Q: What does HSE06 on r2SCAN+rVV10 geometries give for a vacuum-separated Hf0.5Zr0.5O2 (100) slab containing 6 cation planes and constructed from the antipolar orthorhombic structure (space group Pbca) (layered order with alternate Hf and Zr planes, 10.0 × 5.2 × 5.1 Å reference cell for indices, 2×1 in-plane repeat, no surface passivation) (remark: not checked against measurements; the k-mesh can miss a band edge)?
A: The mean ionization potential (IP) of the top and bottom surfaces is 8.83 eV, the electron affinity referenced to the mean vacuum level of the two surfaces is 3.57 eV and the calculated band-gap energy (counting any surface states) is 5.26 eV.

Q: What does one-shot HSE06 on r2SCAN+rVV10 orbitals and geometries give for a free-standing (110) slab of tetragonal (P42/nmc) ZrO2 with 6 cation layers (atomic oxygen chemisorbed as peroxide, 1 per side in each 26 Å² surface cell, axes of the 3.6 × 3.6 × 5.2 Å cell) (remark: not checked against measurements; it may have no barrier to the lower form; only metastable; the k-mesh can miss a band edge)?
A: The mean ionization potential (IP) of the top and bottom surfaces is 8.17 eV, the electron affinity referenced to the mean vacuum level of the two surfaces is 3.04 eV and the calculated band-gap energy (counting any surface states) is 5.13 eV.

Q: What does r2SCAN+rVV10 give for an unsupported 8-cation-layer (110) slab cleaved from ferroelectric o-HfO2 (Pca21) (polarization axis c, +3% applied biaxial strain, adsorbate-free) (remark: not checked against measurements; the k-mesh can miss a band edge)?
A: The mean ionization potential (IP) of the top and bottom surfaces is 6.14 eV, the electron affinity referenced to the mean vacuum level of the two surfaces is 1.69 eV and the calculated band-gap energy (counting any surface states) is 4.45 eV.